{"compound": "Si4O5N2/Si(001)", "system": "Si dangling bond (backed by three Si, a centre of the Pb family) with N in place of the Si (charge 0; 0.8 Å into the Si from the interface; nearest its centre are N at 0.0 Å, Si at 1.8 Å and Si at 1.8 Å) in a stack", "method": "PBEsol on HSE06 geometries", "remark": "atoms' shifts narrowly missed their lab check; one small model of the interface", "defect-induced initial-state Si 2p CLS of a single atom at 3.9 Å from the centre of the defect [eV]": 0.00}
{"compound": "o-phase Hf0.5Zr0.5O2(100) on an amorphous SiO2 layer", "system": "O vacancy (charge 0; 0.4 Å into the orthorhombic Hf0.5Zr0.5O2 from the interface; nearest its centre are Si at 1.3 Å, Hf at 2.0 Å and Zr at 2.3 Å) in a stack", "method": "PBEsol on HSE06 geometries", "remark": "atoms' shifts narrowly missed their lab check; one small model of the interface; the alloy is an ordered stand-in", "defect-induced initial-state Si 2p CLS of a single atom at 1.3 Å from the centre of the defect [eV]": -0.56, "defect-induced initial-state Hf 4f CLS of a single atom at 2.0 Å from the centre of the defect [eV]": 0.00, "defect-induced initial-state Zr 3d CLS of a single atom at 2.3 Å from the centre of the defect [eV]": 0.03, "defect-induced initial-state O 1s CLS of a single atom at 2.3 Å from the centre of the defect [eV]": -0.12, "initial-state contribution to the defect-induced O 1s binding-energy shift ΔEB of an individual atom 2.4 Å from the defect center (algebraically 3rd highest of 3 distinct shifts at that distance) [eV]": -0.29, "defect-induced O 1s BE shift without final-state effects (one atom 2.4 Å from the defect center, 2nd highest signed value of the 3 site types there) [eV]": 0.13}